Simulation summary

Crystal & Symmetry & Case & Theory & Remark & Result \\
\hline
monoclinic SrCu2Ga & C2/m & - & r2SCAN & doubtful & density of electronic states g(E) within roughly 0.4 eV on either side of the Fermi level 0.499 states/eV per atom \\
tetragonal Hf2SnSb3 & P-4m2 & - & PBEsol & - & density of electronic states g(E) within roughly 0.4 eV on either side of the Fermi level 0.353 states/eV per atom \\
orthorhombic AgPtCuAl & Pmmm & - & OFR2 & - & density of electronic states g(E) within roughly 0.4 eV on either side of the Fermi level 0.353 states/eV per atom \\
Mo2RuIr5Al4 & I4/mmm & -1.6% uniaxial strain along [100] & optB88-vdW & - & density of electronic states g(E) within roughly 0.4 eV on either side of the Fermi level 0.328 states/eV per atom \\
orthorhombic MgPt3 & Fmmm & - & vdW-DF2 & - & density of electronic states g(E) within roughly 0.4 eV on either side of the Fermi level 1.052 states/eV per atom; ω_max(Γ) of the simulation cell 218.2 cm-1 \\
trigonal ordered TiS1.25Te0.75 & P3m1 & - & BEEF-vdW & - & density of electronic states g(E) within roughly 0.4 eV on either side of the Fermi level 0.548 states/eV per atom \\
orthorhombic indium monoantimonide (InSb) & Cmcm & +1.2% isotropic strain within the (010) plane & HSE06 & - & density of electronic states g(E) within roughly 0.4 eV on either side of the Fermi level 0.322 states/eV per atom; strain energy per atom 1.847 meV atom⁻¹; mean in-plane normal stress in the tension-positive convention 0.611 GPa \\
AgRhCo4Al6 & I4/mmm & - & HSE06 & - & density of electronic states g(E) within roughly 0.4 eV on either side of the Fermi level 0.172 states/eV per atom; ω_max(Γ) of the simulation cell 420.9 cm-1 \\